Computed values

PBEsol predicts that Zn3Hg2MgTe6 (No. 156) (-1.2% (10-10) biaxial strain) has a volume of 31 Å³/atom.
r2SCAN-L predicts that GaPdY (No. 189) (-1.6% (0001) biaxial strain) has a volume of 19 Å³/atom.
r2SCAN gives ordered Hf0.5Zr0.5O2 (No. 59) a volume of 11 Å³/atom.
r2SCAN+rVV10 predicts that Ni2Rh7 (No. 162) has a volume of 13 Å³/atom.